{"formula": "rocksalt-structured AlN with 8.33% of its cation sites taken by Li and 8.33% by Ta", "case": "zero pressure, one Al₄₀Li₄Ta₄N₄₈ SQS", "xc": "r²SCAN+rVV10", "effective coordination number of N": 5.8, "mean bond length of N [Å]": 2.036}
{"formula": "rocksalt-structured AlN with 8.33% of its cation sites taken by Ga and 8.33% by Gd", "case": "zero pressure, one Al₄₀Ga₄Gd₄N₄₈ SQS", "xc": "r²SCAN+rVV10", "effective coordination number of N": 5.6, "mean bond length of N [Å]": 2.058}
{"formula": "AlN, layered hexagonal, buckling suppressed by constraint, cation-site dopants Zn (25%) and Ge (25%)", "case": "zero pressure, one Al₂₄Zn₁₂Ge₁₂N₄₈ SQS", "xc": "r²SCAN+rVV10", "effective coordination number of N": 4.0, "mean bond length of N [Å]": 1.940}
{"formula": "lithium and hafnium co-doped zinc blende GaN, 2.08 at.% Li and 4.17 at.% Hf on the cation sublattice", "case": "zero pressure, one Ga₄₅Hf₂LiN₄₈ SQS", "xc": "r²SCAN+rVV10", "effective coordination number of N": 4.0, "mean bond length of N [Å]": 1.951}
{"formula": "AlN, layered hexagonal, buckling suppressed by constraint, cation-site dopants Mg (8.33%) and Ti (8.33%)", "case": "in-plane lattice fixed to that of wurtzite (0001) at -1% biaxial strain, one Al₄₀Mg₄Ti₄N₄₈ special quasirandom structure", "xc": "r²SCAN+rVV10", "effective coordination number of N": 3.5, "mean bond length of N [Å]": 1.824}
{"formula": "zinc blende AlN with Sr on 25% of the cation sites and Sn on 25% of the cation sites", "case": "stress-free, one quasi-random Al24Sr12Sn12N48 cell", "xc": "r²SCAN+rVV10", "effective coordination number of N": 3.0, "mean bond length of N [Å]": 1.972}
{"formula": "rocksalt-structured GaN with 12.5% of its cation sites taken by Mg and 12.5% by Sn", "case": "zero pressure, one Ga₃₆Mg₆Sn₆N₄₈ SQS", "xc": "r²SCAN+rVV10", "effective coordination number of N": 5.9, "mean bond length of N [Å]": 2.132}
{"formula": "zinc blende AlN with Be on 25% of the cation sites and Ge on 25% of the cation sites", "case": "stress-free, one quasi-random Al24Be12Ge12N48 cell", "xc": "r²SCAN+rVV10", "effective coordination number of N": 4.0, "mean bond length of N [Å]": 1.856}